With DFT (LDA), we obtain for the (11-20) YCu2As2 surface (space group #164) (slab thickness = 6.0 Å) a theoretical E_gap of 0.00 eV.